DFT results

V3NbFe2 (P4/mmm) by r2SCAN (remark: doubtful) -> DOS near E<sub>F</sub> (about ±0.2 eV) 0.766 states/eV per atom, DOS spin polarization near E<sub>F</sub> 22.34 %, G<sub>VRH</sub> 67.44 GPa, polycrystalline Young's modulus (Hill) 171.7 GPa, second-order elastic constant C<sub>11</sub> 221.8 GPa, second-order elastic constant C<sub>12</sub> 97.13 GPa
ScNiGa (P-62m, no. 189), -1.5% uniaxial strain along [1-100] by r2SCAN (remark: doubtful) -> DOS near E<sub>F</sub> (about ±0.2 eV) 0.672 states/eV per atom, strain energy E<sub>s</sub> 1.238 meV atom⁻¹